orthorhombic Ba2SiO4 [Pnma] | r2SCAN meta-GGA | theoretical largest energy gap near the Fermi level: 5.402 eV | theoretical highest occupied to lowest unoccupied eigenvalue gap: 5.402 eV